DFT results

r2SCAN predicts that substitutional tantalum on the zirconium site (Ta_Zr) in zircon-type ZrSiO4 has a Q_Bader(Ta), q = +1 of 3.13 e and a Q_Bader(Ta), q = 0 of 2.71 e.